r2SCAN on r2SCAN+rVV10 geometries gives reacted H2S (split into SH (on Al) and H (on O)) on bare amorphous Al2O3 (coverage 0.90 per nm²) (remark: one small patch, and a learned potential made the glass; other products may be lower) a vacuum level with the adsorbate relative to that of the adsorbate-free surface of 0.09 eV. RPBE//r2SCAN+rVV10 predicts that the reaction O-H* + SiMe3(NEt2) → O-SiMe3* + HNEt2 (first ligand exchange) on α-cristobalite SiO2(101) with single silanols (one OH per surface Si) at 4.9 per nm² (in-plane supercell area 1.63 nm²) (remark: r2SCAN+rVV10 missed its lab check on barriers; the saddle covers only part of the step) has an activation barrier from the adsorbed state of 0.89 eV, an ETS − E(separated reactants) of 1.10 eV, a barrier for the back reaction of the adsorbed products of 1.60 eV and a max(Ej − Ei) over all states i and later states j of the reaction path, including the desorbed state of 1.10 eV. r2SCAN gives a freestanding 0.68-nm-thick (110)-oriented thin film of iridium (Ir) (Fm-3m) (5 layers of atoms, upper face decorated with ordered chlorine adatoms at an areal density of 9.5 nm⁻²) (remark: not checked against measurements; magnetic here, unlike the bulk, perhaps spuriously; the adsorbed atoms are so close that they probably repel and overlap) an E_ads per Cl atom (vs. ½ Cl2, negative = exothermic, ZPE excluded) of -1.59 eV. HSE06 predicts that interstitial Ta in monoclinic HfO2 (P21/c) (net spin 1 μB at charge +4 and 0 μB at charge +3) (remark: the spin is unsure; an unsure charge correction; such values missed their lab check) has a photoluminescence linewidth at 0 K for recombination of a conduction-band electron with the defect in charge state +4 of 0.47 eV. rev-vdW-DF2//r2SCAN+rVV10 predicts that H2O adsorbed on a full inhibitor layer of ethanethiol (bound by EtSH → C2H5S* + ½ H2; 6.1 per nm²) on clean Cu(111) (in-plane cell area 1.48 nm²) (remark: r2SCAN+rVV10 missed its lab check on layers' densities and losses) has a molecular adsorption energy, E(surface + molecule) − E(surface) − E(molecule) of -0.11 eV. r2SCAN+rVV10 predicts that the band of the bend of GeH bonded to three Si (2 modes per cell) at the reacting site after the step AsH3(g) → AsH2* + H* (at neighbouring atoms of two dimers in one row (bare Ge and bare Ge)) on pristine Si(001)(2×1) (2.4 nm² per periodic cell) (remark: the product may have lower forms) has a harmonic vibrational frequency (intensity-weighted average) of 560 1/cm and a harmonic vibrational frequency upon H-to-D isotopic substitution of 399 1/cm. rev-vdW-DF2 gives the SiCl2SiCl3 adsorbate on a Sc/Si-terminated ScSi(010) slab (bulk axes c < a < b) (remark: a bond is so stretched that an adsorbate may be little more than its pieces) an adsorbate net charge from Bader charge analysis of -1.64 e, a ΔΦ (after minus before adsorption) at one adsorbate per 1.16 nm² of 1.09 eV and a harmonic ν_max of the adsorbate of 512 1/cm. r2SCAN+rVV10 gives F/NiAl(110) with 26.0 F atoms nm⁻² adsorbed on the originally clean surface (0.92 nm² slab cell) (remark: a rebuilt layer, which a real surface needn't reach; from a provisional projection) an ICOHP(F-Al), mean for added F bonded to 2 Al of -5.23 eV and a ⟨ICOBI⟩(F–Al), added F, CN_Al = 2 of 0.38.